When the band of the O-H stretch of weakly hydrogen-bonded OH bonded to Si (one mode per cell) at the reacting site before the step O-H* + O-Ru(C5H5)* → (O)2Ru* + CpH (earlier: RuCp2 binds at O-H and loses Cp as CpH) on amorphous SiO2 surface with 4.1 OH groups per nm² (1.5 nm² cell) is calculated with r²SCAN+rVV10 (remark: one small patch, and a learned potential made the glass), the average bond length for the stretching mode is 0.965 angstrom, the k∥ (Cartesian, interatomic, along the bond) is 48.1 eV/Å² and the H···O H-bond distance is 2.27 angstrom.
When the reaction O-H* + O-WF5* → (O)2WF4* + HF (later ligand exchange; following O-H* + WF6 → O-WF5* + HF; the grafted W is bonded to two O of the surface) on hydroxylated monoclinic HfO2(-111), with 2.3 terminal OH and 2.3 bridging OH per nm² (1.31 nm² cell) is calculated with rev-vdW-DF2//r²SCAN+rVV10 (remark: not checked against measurements), the energy of reaction including desorption of the gaseous product is 1.83 eV, the reaction energy to the adsorbed products, before desorption is 1.22 eV and the energy change on desorption of the product molecule (adsorbed → gas) is 0.60 eV.
When the Al-B pair (Al on Ru's site and interstitial B) in ruthenium (space group P63/mmc) (96-site supercell, 4.51 Å apart, sharing 1 host neighbour, B beside 6 Ru) is calculated with RPBE on rescaled r²SCAN geometries (remark: not checked against measurements; the interaction reaches far, so further shells and periodic images may matter), the binding energy of the complex (positive if association is favoured) is 0.075 eV.
We ran HISS on the Mg_Si-Ge_Si complex in 4H-silicon carbide (space group P63mc) (on the hexagonal site of Si and the quasi-cubic site of Si, net spin 3 μB at charge +1 and 2 μB at charge 0) (remark: the pair isn't bound at some charges; such values missed their lab check) and found that its PL FWHM (0 K, electron capture, initial charge +1) is 0.38 eV.